compound	functional	remark	result
fluorine incorporated in place of oxygen in an amorphous Ga-Zn-O network (Ga-to-Zn ratio of 1 to 5)	HSE06 (relaxed in HSE06)	a learned potential made the glass; not checked against measurements	std. dev. of ΔEr among sites (O vacancy filling, reactant ½F2, charge state 0 to +1, Fermi level at the CB minimum) 0.34 eV
fluorine incorporated in place of oxygen in an amorphous In-Zn-O network (In-to-Zn ratio of 1 to 1)	DFT-HSE06	a learned potential made the glass; not checked against measurements	std. dev. of ΔEr among sites (O vacancy filling, reactant ½F2, charge state +2 to +1, Fermi level at the CB minimum) 0.38 eV
chlorine incorporated in place of oxygen in an amorphous In-Zn-O network (In-to-Zn ratio of 5 to 1)	DFT-r2SCAN	a learned potential made the glass; not checked against measurements; the sites that gave a value needn't be typical	std. dev. of ΔEr among sites (O vacancy filling, reactant ½Cl2, charge state +2 to +1, Fermi level at the CB minimum) 0.29 eV